First-principles data

Crystal  Space group  Case  Theory  Remark  Result
cubic Cu  Fm-3m  under [111] uniaxial tensile stress  RPBE  past the first instability in r2SCAN  tensile Cauchy stress σ at a strain of 27.5% 18.0 GPa
bixbyite In2O3  Ia-3  interstitial W  G0W0 from r²SCAN + r²SCAN relaxation energies  a lower state may be missing; spin-orbit coupling matters here, and is left out; less sure for a partly filled d or f shell; an unsure finite-size correction; the host's gap may be too narrow; not converged with the cell's size; not checked against measurements  (4+/5+) transition level above the valence band 1.91 eV
rock-salt TiN(001) / C11b MoSi2(110) junction  -  stacking from bottom to top, 12:6 coincidence cell, strain ≤ 2%, close-packed rows rotated by 3° from one crystal to the next  PBEsol + Landauer transport  the same calculation in r2SCAN missed its lab check on sharp joins of pure metals; an idealized interface; sensitive to the cell, as the crystal has few channels  RA 7.58 fΩ m²; mean electron reflectivity (incidence from the lower TiN) 92.7 %; mean interface reflection probability for electrons from the upper MoSi$_{2}$ 30.4 %; Landauer–Büttiker conductance per unit area 0.08122 ×10¹⁵ S/m²
gas-phase ion-pair formation e⁻ + GeCl3(SMe) → GeCl2(SMe)⁺ + Cl⁻ + e⁻  -  -  r²SCAN-D4//ωB97X-D3(BJ)  not checked against measurements  thermodynamic threshold (T = 0 K) 7.82 eV